{"formula": "Pb3Se2Te", "sg": "C2/m", "case": "+1% biaxial strain in the (001) plane", "xc": "PET-OMat-S (machine-learned potential)", "E_strain [meV atom⁻¹]": 1.309, "avg. in-plane stress (+ = tension) [GPa]": 0.641}